Simulation summary

According to the mean of r2SCAN and BEEF-vdW, atomic oxygen on a -2% strained Ru(0001) surface has an O adatom adsorption energy (1/4 ML) of -2.73 eV, an energy of adsorption of additional oxygen from 1/4 up to 1/2 monolayer coverage of -2.18 eV, an energy of adsorption of additional oxygen from 1/2 up to 1 monolayer coverage of -1.51 eV, a ΔWF at 1/4 ML coverage of 0.25 eV, a perpendicular O vibrational frequency at 1/4 ML of 498 cm-1 and an energy change on swapping the surface and subsurface layers under oxygen of 0.00 eV per atom.
At the the mean of r2SCAN and BEEF-vdW level, adsorbed oxygen on a single-layer Rh skin on Ru(0001) (slab strained by +3%) shows an O adatom adsorption energy (1/4 ML) of -1.90 eV, an energy of adsorption of additional oxygen from 1/4 up to 1/2 monolayer coverage of -1.39 eV, an energy of adsorption of additional oxygen from 1/2 up to 1 monolayer coverage of -0.92 eV, a ΔWF at 1/4 ML coverage of 0.47 eV, a perpendicular O vibrational frequency at 1/4 ML of 420 cm-1 and an energy change on swapping the surface and subsurface layers under oxygen of -0.029 eV per atom.
According to the mean of r2SCAN and BEEF-vdW, oxygen on a monolayer of Rh on Pd(111) has an O adatom adsorption energy (1/4 ML) of -2.57 eV, a ΔWF at 1/4 ML coverage of 0.40 eV and an energy change on swapping the surface and subsurface layers under oxygen of 0.28 eV per atom.
At the HSE06 (free layers: 2, k points: 16, layers: 4) level, oxygen on a monolayer of Rh on Ru on Os(0001) at +3% strain shows an O adatom adsorption energy (1/4 ML) of -2.09 eV and a ΔWF at 1/4 ML coverage of 0.52 eV.